DFT results

* N occupying the oxygen site in a-InGaZnO4 cooled from the melt at 270 K/ps, at an O site originally bonded to Ga at 1.90 Å, Ga at 2.04 Å, In at 2.12 Å, In at 2.30 Å: DD-PBE0 (remark: a learned potential made the glass; not checked against measurements, and a related check on crystals missed; one site in one model) transition level below conduction band (+1/-1) 0.99 eV, transition level above valence band (+1/-1) 2.59 eV